[DFT (PBE)] SSe7 (space group #139) (remark: doubtful: the cell and its end members may not have kept one structure): alloy formation energy referenced to the Cmmm phases of sulfur and selenium = 4.098 meV per atom